DFT results

r²SCAN+rVV10 gives tetragonal Sr2As [I4/mmm] an elastic stiffness constant C11 of 65.2 GPa, an elastic stiffness constant C12 of 10.7 GPa, an elastic stiffness constant C13 of 17.8 GPa, an elastic stiffness constant C33 of 100 GPa, an elastic stiffness constant C44 of 21.1 GPa and an elastic stiffness constant C66 of 27.9 GPa. r²SCAN predicts that tetragonal Cu3TmBa2O6 [P4/mmm] has an elastic stiffness constant C11 of 246 GPa, an elastic stiffness constant C12 of 115 GPa, an elastic stiffness constant C13 of 53.1 GPa, an elastic stiffness constant C33 of 118 GPa, an elastic stiffness constant C44 of 27.1 GPa and an elastic stiffness constant C66 of 90.0 GPa. r²SCAN predicts that orthorhombic Ba2SiO4 has an elastic stiffness constant C11 of 165 GPa, an elastic stiffness constant C12 of 56.5 GPa, an elastic stiffness constant C13 of 54.7 GPa, an elastic stiffness constant C22 of 128 GPa, an elastic stiffness constant C23 of 47.1 GPa and an elastic stiffness constant C33 of 120 GPa. r²SCAN+rVV10 predicts that monoclinic La5BaS6 [C2/m] has an elastic stiffness constant C11 of 132 GPa, an elastic stiffness constant C12 of 43.1 GPa, an elastic stiffness constant C13 of 63.0 GPa, an elastic stiffness constant C22 of 133 GPa, an elastic stiffness constant C23 of 63.2 GPa and an elastic stiffness constant C33 of 112 GPa. r²SCAN predicts that kotoite (Mg3B2O6) has an elastic stiffness constant C44 of 60.6 GPa, an elastic stiffness constant C55 of 93.4 GPa and an elastic stiffness constant C66 of 75.6 GPa. r²SCAN predicts that CrCoNi6 [Amm2] has an elastic stiffness constant C11 of 263 GPa, an elastic stiffness constant C12 of 150 GPa, an elastic stiffness constant C13 of 166 GPa, an elastic stiffness constant C22 of 290 GPa, an elastic stiffness constant C23 of 160 GPa and an elastic stiffness constant C33 of 281 GPa. r²SCAN gives hexagonal Ga2Gd [P6/mmm] an elastic stiffness constant C11 of 193 GPa, an elastic stiffness constant C12 of 53.5 GPa, an elastic stiffness constant C13 of 32.9 GPa, an elastic stiffness constant C33 of 121 GPa and an elastic stiffness constant C44 of 60.1 GPa. r²SCAN predicts that MnAuSb2 [Pm] has an elastic stiffness constant C44 of 16.8 GPa, an elastic stiffness constant C55 of 15.9 GPa, an elastic stiffness constant C66 of 50.0 GPa, an elastic stiffness constant C15 of -4.5 GPa, an elastic stiffness constant C25 of 1.9 GPa and an elastic stiffness constant C35 of -12.4 GPa.